Calculated properties

| Formula | Space group | Method | Enthalpy of formation [eV atom⁻¹] |
|---|---|---|---|
| ScTiCu4In2 | P4/mmm | DFT-LDA | -0.25 |
| RbLiTl2BrCl3 | Pm, no. 6 | PET-OMAD-S (machine-learned potential) | -1.36 |